First-principles data

- PbZrF8 (Pc): r²SCAN+rVV10 density ρ 6.21 g/cm3, cohesive energy (E_coh) 4.70 eV per atom
- rhombohedral ordered K0.5Na0.5Br (R-3m): r²SCAN+rVV10 cell volume per atom 30.1 A^3/atom
- orthorhombic CuTlSb2Te4 (Cmc21): r²SCAN+rVV10 calculated electronic band gap 0.30 eV
- TbMg3 (Fm-3m): PBE rigidity modulus 26 GPa, modulus of elasticity 63 GPa
- rhombohedral Zn4NaAs3 (R-3m): r2SCAN bulk elastic modulus 50 GPa
- rhombohedral Re7La2 (R-3m): r2SCAN net spin moment 0.00 μ_B/atom
- monoclinic Mn2As2O7 (C2/m): r²SCAN+U density ρ 4.41 g/cm3, energy above the lowest-energy combination of other phases -14 meV/atom
- monoclinic AuAg2Cs3P2 (C2/m): HSE06 formation energy from the elements -0.42 eV per atom